| compound | case | theory | shortest bond from adsorbate B to surface Ru [Å] | shortest bond from adsorbate H to surface Ru [Å] |
|---|---|---|---|---|
| B2H6 adsorption complex on clean Ru(0001) | coverage 0.99 per nm², reacted: split into B2H5 (on Ru) and H (on Ru), 2 B-H bonds opened | r2SCAN+rVV10 | 2.15 | 1.73 |